Calculated properties

According to DFT-r2SCAN, Ta at the Rh Σ3 (112)[11̄0] symmetric tilt GB (fcc) (most stable site, one solute atom per 0.71 nm²) has a nearest Rh neighbour distance from the Ta solute of 2.66 Å, a net Bader charge of the Ta solute of 1.62 e and a Voronoi volume V_V of solute Ta of 13.8 Å³.